glassy HfO2-Sc2O3 (molar ratio 87.6:12.4) was studied in r2SCAN+rVV10 (remark: a learned potential made the glass), where its Cahill–Pohl κ_min at room temperature equals 0.94 W/(m K), its Cahill–Pohl κ_min(T → ∞) equals 1.1 W/(m K), its longitudinal acoustic (LA) sound velocity v_LA equals 4.96 km s⁻¹ and its transverse elastic wave velocity equals 2.56 km s⁻¹.
glassy B0.52C0.06N0.15H0.27 (density 1.741 g/cm³) was studied in r2SCAN with HSE06's shift (remark: a learned potential made the glass; this method failed a lab check: refractive index), where its n(633 nm) equals 2.218.
glassy In2O3-SnO2-Al2O3 (molar ratio 38.8:45:16.3) was studied in r2SCAN+rVV10 (remark: a learned potential made the glass), where its specific heat capacity in the harmonic approximation at 500 K equals 0.474 kJ/(kg K) and its specific heat capacity in the harmonic approximation at 600 K equals 0.491 kJ/(kg K).
Within r2SCAN+rVV10, glassy B0.07C0.74H0.19 (density 2.886 g/cm³) (remark: a learned potential made the glass; the glass is under strong stress; this method failed its lab check; its conductivities tend to be low) is found to have a harmonic (Allen-Feldman) thermal conductivity at 600 K of 3.22 W/(m K).
glassy S58Ge22In14Se6 was studied in r2SCAN+rVV10 (remark: a learned potential made the glass), where its specific heat capacity in the harmonic approximation at 500 K equals 0.433 kJ/(kg K) and its specific heat capacity in the harmonic approximation at 600 K equals 0.438 kJ/(kg K).
Within r2SCAN+rVV10, amorphous Si15Ge5Te45Se35 (remark: a learned potential made the glass; the alloy has partly unmixed) is found to have a specific heat capacity in the harmonic approximation at 500 K of 0.262 kJ/(kg K) and a specific heat capacity in the harmonic approximation at 600 K of 0.264 kJ/(kg K).
amorphous Ti33Pb28Nb20Si19 oxide was studied in r2SCAN+rVV10 (remark: a learned potential made the glass; the cells have voids), where its Cahill–Pohl κ_min at room temperature equals 0.69 W/(m K), its Cahill–Pohl κ_min(T → ∞) equals 0.74 W/(m K), its longitudinal acoustic (LA) sound velocity v_LA equals 3.88 km s⁻¹ and its transverse elastic wave velocity equals 2.06 km s⁻¹.
Within r2SCAN with HSE06's shift, glassy In0.93Zn0.07O1.465 (remark: a learned potential made the glass) is found to have a n(633 nm) of 2.160.